Simulation summary

hexagonal La2Ni3Si [#187]
functional: DFT-PBEsol
atomic volume: 19.1 A^3/atom